First-principles data

a single Ge adatom on Co(0001) / RPBE / minimum adatom–Co distance in the ground-state adsorption geometry 2.40 angstrom / height h at the preferred adsorption site, above the top atom of the clean surface 1.93 angstrom / net atomic charge from Bader analysis at the most stable site 0.13 e / abs(μ_spin) on the adatom (Hirshfeld, lowest site) 0.21 μB / energy in the hcp hollow less that in the fcc hollow -0.009 eV
single Cu adatom atop a coherently strained Co monolayer on Cu(100) / DFT-PBEsol (remark: the added element's arrangement is assumed) / nearest Co neighbor distance in the transition-state geometry of the most favorable hop 2.27 angstrom / zTS − z_top(clean) for the lowest-barrier hop 1.73 angstrom / Bader charge at the saddle point for the most favorable hop -0.01 e / absolute Hirshfeld spin moment of the adatom at the saddle point of the easiest hop 0.09 μB